Calculated properties

monoclinic ScSbSe₃ (#11) (uniaxial strain ∥ [100]: -1%) was studied in r2SCAN+D3(BJ), where its longest center-to-vertex distance in the Sc coordination polyhedron equals 2.790 angstrom and its ⟨ε⊥⟩ equals 0.285 %.
Pt2MgGa (P4/mmm) (on the lattice of Pt2AgGa) was studied in PBEsol, where its density of states N(E) averaged over approximately EF ± 0.2 eV equals 0.245 states/eV per atom, its average electron speed at the Fermi level equals 8.784 10⁵ m/s, its unscreened plasma energy averaged over polarisation directions equals 6.441 eV, its ħω_p,ab equals 6.155 eV, its c-axis unscreened plasma energy equals 6.979 eV and its orientation-averaged ρλ product equals 13.04 10⁻¹⁶ Ω m².
orthorhombic SnSi₂O₆ (#46) was studied in PBEsol, where its average high-frequency dielectric constant equals 2.719 and its long-wavelength refractive index n∞ averaged over polarisation directions equals 1.649.
Within PET-MAD-S 1.6 (machine-learned potential), cubic W₂ZnSe₄ (#227) is found to have a longitudinal sound speed in the polycrystalline material of 3.921 km s⁻¹, a transverse wave speed cT in a polycrystalline solid of 1.561 km s⁻¹ and a θD from the mean sound velocity of 191.4 K.